Simulation summary

## YNi3Ga2 in Cmmm
PBEsol results
bulk resistivity at room temperature: 16.9 uOhm cm

## HfPdIn in Cmcm
PBEsol results
bulk resistivity at room temperature: 47.6 uOhm cm

## IrRu3 in Pmmm
r2SCAN results
bulk resistivity at room temperature: 8.3 uOhm cm

## Ti2NbMoN4 in P-6m2
PBEsol results
bulk resistivity at room temperature: 59.6 uOhm cm

## SrTi2N3 in Immm
PBEsol results
bulk resistivity at room temperature: 38.0 uOhm cm

## AgCu2Sn in I-4m2, in the unit cell of AgCu2Al
r2SCAN results
bulk resistivity at room temperature: 3.9 uOhm cm

## Hf4Zr in I4/m, on the lattice of Sc4Zr
r2SCAN results
bulk resistivity at room temperature: 67.6 uOhm cm

## LaAgGa2Al in Imm2
PBEsol results
bulk resistivity at room temperature: 21.9 uOhm cm

## HfMoN2 in P312
PBEsol results
bulk resistivity at room temperature: 60.9 uOhm cm

## BaLa3Al8 in P3m1
PBEsol results
bulk resistivity at room temperature: 73.4 uOhm cm

## rock-salt hafnium(III) nitride, +2% equibiaxial strain in (111), other strain components zero
r2SCAN results
bulk resistivity at room temperature: 19.7 uOhm cm
experiment: unstrained HfN (NaCl type, Fm-3m): resistivity = 32 μΩ cm

## ZrCoGa5 in P4/mmm
r2SCAN results
bulk resistivity at room temperature: 16.9 uOhm cm

## Sc3NbO in Pm-3m
r2SCAN results
bulk resistivity at room temperature: 75.3 uOhm cm

## Ca2GaSi in Amm2
PBEsol results
bulk resistivity at room temperature: 38.3 uOhm cm

## Zr4GaSi in I422
r2SCAN results
bulk resistivity at room temperature: 29.7 uOhm cm

## TaSiP in P4/nmm
r2SCAN results
bulk resistivity at room temperature: 43.1 uOhm cm

## Zr5NbC2N4 in P-6m2
PBEsol results
bulk resistivity at room temperature: 25.9 uOhm cm

## HfPdCuSi2 in I-4m2
PBEsol results
bulk resistivity at room temperature: 15.8 uOhm cm

## WNi2Al in P6_3/mmc
PBEsol results
bulk resistivity at room temperature: 83.6 uOhm cm

## TiMo3 in Cmcm
PBEsol results
bulk resistivity at room temperature: 7.5 uOhm cm

## HfAl2Si in Cmcm
PBEsol results
bulk resistivity at room temperature: 18.6 uOhm cm

## face-centered cubic gold, -0.75% [111] uniaxial strain
PBEsol results
bulk resistivity at room temperature: 2.4 uOhm cm
experiment: unstrained Au (fcc, Fm-3m): resistivity = 2.4 μΩ cm (293 K)

## CaAgPtGe2 in I-4m2
PBEsol results
bulk resistivity at room temperature: 29.7 uOhm cm

## TaNiSi in F-43m, +2% equibiaxial strain in (001), other strain components zero
PBEsol results
bulk resistivity at room temperature: 65.0 uOhm cm